When a substitutional Sn impurity at the Mg site in magnesium oxide (space group Fm-3m) (charge +1, spin 1/2, about Oh symmetry, nucleus: Mg with 6 O at 2.06 to 2.11 Å, 4.25 Å from the atom with the most spin, mean of 6 alike) is calculated with r²SCAN on HSE06 geometries (remark: this charge is never the stable one; the isotropic part lacks core polarization), the ²⁵Mg Fermi contact term a_iso is -5.64 MHz and the anisotropic ²⁵Mg hyperfine coupling constant b (A∥ = a + 2b) is -0.37 MHz.